Simulation summary

r2SCAN meta-GGA run on Al4NPAs2 (Cm), +3% biaxial strain in the (001) plane, other dimensions held finished: ΔE vs. the undeformed cell = 20.55 meV atom⁻¹, mean biaxial stress (tension positive) = 5.598 GPa
r2SCAN meta-GGA run on WN2 (P-6m2), +2% uniaxial strain along [1-100] finished: ΔE vs. the undeformed cell = 6.163 meV atom⁻¹, uniaxial stress σ (positive in tension) = 10.27 GPa
PET-OMAD-S (machine-learned potential) run on AlGa3P4 (P-43m), -1.5% biaxial strain in the (001) plane finished: ΔE vs. the undeformed cell = 3.467 meV atom⁻¹, mean biaxial stress (tension positive) = -1.867 GPa
EAM (force field) run on FeCo3 (Pmm2), +1% (001) biaxial strain finished: ΔE vs. the undeformed cell = 1.621 meV atom⁻¹, mean biaxial stress (tension positive) = 2.317 GPa
GFN1-xTB (tight binding) run on AlB5N6 (P-62m), +4.5% biaxial strain in the (0001) plane, other dimensions held (remark: doubtful: it relaxed to a cell whose proportions differ from the given one's by over 8%) finished: ΔE vs. the undeformed cell = 99.28 meV atom⁻¹, mean biaxial stress (tension positive) = 30.27 GPa
PET-OMat-S (machine-learned potential) run on MnFePdNi5 (Amm2), +3% (001) biaxial strain finished: ΔE vs. the undeformed cell = 12.65 meV atom⁻¹, mean biaxial stress (tension positive) = 5.333 GPa
GGA-PBEsol run on hafnium silicate (P-6m2), (10-10)-plane biaxial strain: +2%, cell clamped out of plane finished: ΔE vs. the undeformed cell = 13.15 meV atom⁻¹, mean biaxial stress (tension positive) = 4.423 GPa
PET-MAD-S 1.6+D3(BJ) (machine-learned potential) run on Ba3Cd2As4 (C2/m), -1.2% [010] uniaxial strain finished: ΔE vs. the undeformed cell = 0.807 meV atom⁻¹, uniaxial stress σ (positive in tension) = -0.762 GPa